Computed values

[MACE-MPA-0 (machine-learned potential)] Fe4ZnGaC2 (P-6m2), V_{Zn}⁰, relative to the pure elements, supercell of 32 atoms: defect formation enthalpy ΔH_f = 1.5 eV
[GGA-PBEsol] Al8NP7 (P-4m2), V_{Al}⁰ (next to 4 P), relative to the pure elements, supercell of 64 atoms: defect formation enthalpy ΔH_f = 4.8 eV
[HSE06 hybrid DFT] V2OF4 (P-1), O_{i}⁰, relative to the pure elements, supercell of 28 atoms: defect formation enthalpy ΔH_f = 0.5 eV
[HSE06 hybrid DFT] Ca2Rh3P (R-3m), V_{Ca}⁰, relative to the pure elements, supercell of 24 atoms (remark: doubtful: it includes the strain energy of another functional's geometry): defect formation enthalpy ΔH_f = 1.9 eV
[r2SCAN meta-GGA] Cd6STe5 (C222), S_{Te}⁰ (site 1 of 3), relative to the pure elements, supercell of 24 atoms: defect formation enthalpy ΔH_f = -0.2 eV
[r2SCAN meta-GGA] ZnGa2GeO6 (P-3m1), neutral Ge-on-Ga antisite, 40-atom cell, from the pure elements: defect formation enthalpy ΔH_f = 2.0 eV
[r2SCAN meta-GGA] Nb5Mo4Cu (P4/mmm), neutral Mo vacancy (8-fold site), 40-atom cell, from the pure elements: defect formation enthalpy ΔH_f = 3.1 eV
[OFR2] Ga3BN2As2 (Cm), V_{Ga}⁰ (site 2 of 3), relative to the pure elements, supercell of 32 atoms (remark: doubtful: it includes the strain energy of another functional's geometry): defect formation enthalpy ΔH_f = 2.5 eV
[PET-OMat-S (machine-learned potential)] HfPt7 (C2/m), N_{i}⁰, in the platinum-rich limit, using a cell of 32 atoms: defect formation enthalpy ΔH_f = 2.4 eV
[MACE-MPA-0 (machine-learned potential)] MgHgTe2 (P-4m2), neutral Te vacancy, 32-atom cell, from the pure elements: defect formation enthalpy ΔH_f = 2.2 eV
[r2SCAN+D3(BJ)-ATM] Zr4InSiC2 (P-6m2), neutral Zr-on-In antisite, 32-atom cell, from the pure elements: defect formation enthalpy ΔH_f = 1.3 eV
[PET-OMAD-S (machine-learned potential)] Ga5AlSn (P4/mmm), neutral Ga-on-Sn antisite, 28-atom cell, from the pure elements: defect formation enthalpy ΔH_f = 0.0 eV
[HSE06 hybrid DFT] Fe3Pt4PdNi4 (Pm), neutral Pt-on-Ni antisite (next to 4 Fe, 2 Ni, 2 Pd and 4 Pt), 24-atom cell, from the pure elements (remark: doubtful: it includes the strain energy of another functional's geometry): defect formation enthalpy ΔH_f = 0.1 eV
[optB88-vdW] MgPd4In3 (I4/mmm), Pd_{In}⁰ (8-fold site), relative to the pure elements, supercell of 32 atoms (remark: doubtful: it includes the strain energy of another functional's geometry): defect formation enthalpy ΔH_f = 0.4 eV
[r2SCAN+SOC] ZrTa3V8 (P3m1), v_{V}⁰ (site 3 of 4), relative to the pure elements, supercell of 36 atoms (remark: doubtful: it includes the strain energy of another functional's geometry): defect formation enthalpy ΔH_f = 2.6 eV
[PET-OMat-S (machine-learned potential)] PtIn6 (P4/mmm), V_{Pt}⁰, in the platinum-rich limit, using a cell of 28 atoms (remark: doubtful: it relaxed to a cell whose proportions differ from the given one's by over 8%): defect formation enthalpy ΔH_f = 1.5 eV
[GGA-PBEsol] Sr3LaPt8 (Cm), La_{Sr}⁰ (next to 1 La, 12 Pt and 3 Sr), relative to the pure elements, supercell of 36 atoms: defect formation enthalpy ΔH_f = -0.7 eV
[HSE06 hybrid DFT] CaNiGa4 (Pmma), neutral Ga vacancy (next to 2 Ni), 24-atom cell, from the pure elements (remark: doubtful: it includes the strain energy of another functional's geometry): defect formation enthalpy ΔH_f = 0.5 eV
[BEEF-vdW] Nb2Sn2S7Se (P3m1), V_{S}⁰ (site 6 of 7), relative to the pure elements, supercell of 36 atoms (remark: doubtful: it includes the strain energy of another functional's geometry): defect formation enthalpy ΔH_f = 2.0 eV
[HSE06 hybrid DFT] In2Ga3P5 (I-4m2), V_{P}⁰ (next to 4 Ga), relative to the pure elements, supercell of 30 atoms (remark: doubtful: it includes the strain energy of another functional's geometry): defect formation enthalpy ΔH_f = 4.1 eV
[DFT-LDA] Ga6PAs5 (P-4m2), V_{Ga}⁰ (site 3 of 3), relative to the pure elements, supercell of 24 atoms (remark: doubtful: it includes the strain energy of another functional's geometry): defect formation enthalpy ΔH_f = 3.8 eV
[r2SCAN+SOC] SrRh2Ga2 (I4/mmm), N_{i}⁰, relative to the pure elements, supercell of 25 atoms (remark: doubtful: it includes the strain energy of another functional's geometry): defect formation enthalpy ΔH_f = 0.5 eV
[r2SCAN+SOC] ZrAg2In (Fm-3m), neutral Zr vacancy, 32-atom cell, from the pure elements (remark: doubtful): defect formation enthalpy ΔH_f = 0.4 eV
[r2SCAN meta-GGA] Ba3Co4Ge4 (I-43m), V_{Ba}⁰, relative to the pure elements, supercell of 33 atoms (remark: doubtful: a missing or small moment may come from starting with too little spin, or none): defect formation enthalpy ΔH_f = 2.3 eV
[PET-OMAD-S (machine-learned potential)] Ge7S3SeTe3 (P1), V_{Se}⁰, relative to the pure elements, supercell of 70 atoms (remark: doubtful): defect formation enthalpy ΔH_f = 1.5 eV
[MACE-MPA-0 (machine-learned potential)] BaPd6Si4 (P-6m2), Si_{Pd}⁰ (11-fold site), relative to the pure elements, supercell of 33 atoms: defect formation enthalpy ΔH_f = 2.1 eV
[PET-OMat-S (machine-learned potential)] SrCa2CuF8 (P-1), Cu_{i}⁰, relative to the pure elements, supercell of 36 atoms: defect formation enthalpy ΔH_f = 1.1 eV
[optB86b-vdW] MgZnS2 (P-4m2), He_{i}⁰, referenced to the elemental phases, 32 atoms per supercell, biaxial ε_∥ = +1.5% in (001) (remark: doubtful: it includes the strain energy of another functional's geometry): defect formation enthalpy ΔH_f = 0.7 eV
[r2SCAN+SOC] Ti8Sn (I4/mmm), V_{Ti}⁰ (next to 2 Sn and 10 Ti), in the titanium-rich limit, using a cell of 27 atoms (remark: doubtful: it includes the strain energy of another functional's geometry): defect formation enthalpy ΔH_f = 1.9 eV
[HSE06 hybrid DFT] Cd3ZnTe4 (Pmc21), V_{Te}⁰ (site 1 of 4), relative to the pure elements, supercell of 32 atoms (remark: doubtful: it includes the strain energy of another functional's geometry): defect formation enthalpy ΔH_f = 2.9 eV
[r2SCAN meta-GGA] Hf3MnN (Cmcm), V_{Mn}⁰, relative to the pure elements, supercell of 30 atoms (remark: doubtful: a missing or small moment may come from starting with too little spin, or none): defect formation enthalpy ΔH_f = 0.9 eV
[DFT-LDA] Sc6Sn2Ge (P31m), V_{Sc}⁰ (11-fold site), relative to the pure elements, supercell of 27 atoms (remark: doubtful: it includes the strain energy of another functional's geometry): defect formation enthalpy ΔH_f = 2.4 eV